Computed values

formula; space group; method; atomic volume [Å^3/atom]
AuAgCe₂Si₂; P3m1, #156; PBEsol; 21.1